formula & symmetry & method & remark & optical absorption edge at 1 μm⁻¹ (direct transitions only) [eV] & calculated absorption edge offset above Eg [eV] & optical absorption edge at 10 μm⁻¹ (direct transitions only) [eV] & α_direct at λ = 589 nm [per μm] & ideal PCE at 0.5 μm absorber thickness (direct transitions only) [%] \\
\hline
NaPuAs2O7 & P1 & r²SCAN shifted to the HSE06 gap & - & 3.57 & 0.07 & 4.63 & 0.00 & 0.9 \\
Br8PbSn2Sr & #10 & r²SCAN+rVV10 shifted to the HSE06 gap & - & 3.35 & 0.46 & 3.51 & 0.00 & 1.8 \\
CLa2N6Si4 & #62 & r²SCAN shifted to the HSE06 gap & - & 3.65 & 0.28 & 4.47 & 0.00 & 0.6 \\
NiO8P2Pb2 & #14 & r²SCAN+U shifted to the HSE06 gap & - & 5.16 & 0.09 & 5.60 & 0.00 & 0.0 \\
BrH6N2Tl & #15 & r²SCAN+rVV10 shifted to the HSE06 gap & - & 4.49 & 0.03 & 4.60 & 0.00 & 0.0 \\
CoCr2O6Ti & #146 & r²SCAN+U shifted to the HSE06 gap & - & 3.67 & 0.10 & 3.71 & 0.00 & 0.6 \\
Br6CaLi2Sr & #146 & r²SCAN+rVV10 shifted to the HSE06 gap & - & 5.96 & 0.08 & 6.50 & 0.00 & 0.0 \\
HgTcF6 & C2/m & r²SCAN+rVV10 shifted to the HSE06 gap & - & 3.67 & 0.31 & 4.00 & 0.00 & 0.7 \\
AgBr6Pb2Rb & #146 & r²SCAN+rVV10 shifted to the HSE06 gap & - & 3.46 & 0.12 & 3.68 & 0.00 & 1.4 \\
Be2Cl8NpTl & #148 & r²SCAN+rVV10 shifted to the HSE06 gap & - & 4.96 & 1.12 & 5.17 & 0.00 & 0.0 \\
KMnO4Rb2 & #44 & r²SCAN+U shifted to the HSE06 gap & - & 3.70 & 0.09 & 3.98 & 0.00 & 0.5 \\
Li2Ga3SbO8 & R-3m & r²SCAN shifted to the HSE06 gap & - & 5.18 & 0.46 & 5.74 & 0.00 & 0.0 \\
CrO5P & #9 & r²SCAN+U shifted to the HSE06 gap & - & 3.39 & 0.16 & 4.00 & 0.00 & 1.7 \\
As4Ba3O19U2 & #15 & r²SCAN shifted to the HSE06 gap & - & 4.57 & 0.05 & 5.01 & 0.00 & 0.0 \\
ytterbium(II) bromide & #60 & r²SCAN+rVV10 shifted to the HSE06 gap & - & 3.44 & 0.25 & 3.81 & 0.00 & 1.9 \\
Nb2O13Se4 & #7 & r²SCAN shifted to the HSE06 gap & - & 4.06 & 0.34 & 4.88 & 0.00 & 0.0 \\
F6GaRb3 & #2 & r²SCAN shifted to the HSE06 gap & - & 8.62 & 0.45 & 9.16 & 0.00 & 0.0 \\
SrYAgS3 & Cmcm & r²SCAN shifted to the HSE06 gap & - & 3.03 & 0.36 & 3.92 & 0.00 & 3.8 \\
Be2O7RaSi2 & #31 & r²SCAN shifted to the HSE06 gap & - & 7.83 & 0.54 & 8.64 & 0.00 & 0.0 \\
β-thulium disilicate & - & r²SCAN shifted to the HSE06 gap & 4f levels left out & 7.38 & 0.74 & 8.03 & 0.00 & 0.0 \\
SrY2S4 & Pnma & r²SCAN shifted to the HSE06 gap & - & 3.48 & 0.72 & 4.05 & 0.00 & 1.7 \\
Tm3O4Cl & Cmcm & r²SCAN shifted to the HSE06 gap & 4f levels left out & 6.19 & 0.46 & 6.86 & 0.00 & 0.0 \\
GdO6PtSb & #149 & r²SCAN shifted to the HSE06 gap & - & 4.35 & 0.28 & 4.62 & 0.00 & 0.0 \\
fergusonite holmium niobate & - & r²SCAN shifted to the HSE06 gap & 4f levels left out & 5.40 & 0.16 & 5.68 & 0.00 & 0.0 \\